formula	case	functional	remark	defect-induced band-edge shift in cation plane 7 (referenced to E<sub>F</sub>) [eV]	defect-induced band-edge shift in cation plane 8 (referenced to E<sub>F</sub>) [eV]
Mo/o-ZrO<sub>2</sub>/Mo stack in short circuit ((001)-oriented Pca2_1 film, (110)-oriented metal)	8 cation planes thick, bcc Mo strained to fit the film, abrupt single-domain model, polarization counted from cubic fluorite, polarized from bottom to top, with one O moved from the film's outermost layer into the electrode at the top interface, one per 80 Å², neutral cell, planes counted from the interface that the polarization points away from	r2SCAN+rVV10	not checked against measurements	0.07	0.05
wurtzite Al<sub>0.67</sub>Sc<sub>0.33</sub>N(0001) film sandwiched between two Pt(111) electrodes under short-circuit boundary conditions	8 cation planes thick, ordered alloy with zigzag chains of the rarer cation, fcc Pt strained to fit the film, abrupt single-domain model, polarized from bottom to top, with one N vacancy in the layer of cation plane 4 from the bottom, one per 55 Å², neutral cell, planes counted from the interface that the polarization points away from	r2SCAN+rVV10	not checked against measurements	-0.25	-0.11